Compound  Symmetry  Theory  Average volume per atom [A^3/atom]
BiMnF6  No. 84  r2SCAN+U+rVV10  12.3